elemental ruthenium (Ru) (No. 194), F_{i} migration, in the fastest direction, along [001], under 1 bar each of HF and H2, as if the solution stayed dilute and no compound formed | r²SCAN+rVV10 + harmonic transition-state theory on rescaled r²SCAN geometries and vibrations (remark: not checked against measurements; reaching this path from the most stable site may cost more) | log₁₀ of the permeability Φ (atoms m⁻¹ s⁻¹) at 100 °C -70.0 | log₁₀ of the permeability Φ (atoms m⁻¹ s⁻¹) at 400 °C -31.1 | log₁₀ of the permeability Φ (atoms m⁻¹ s⁻¹) at 800 °C -13.0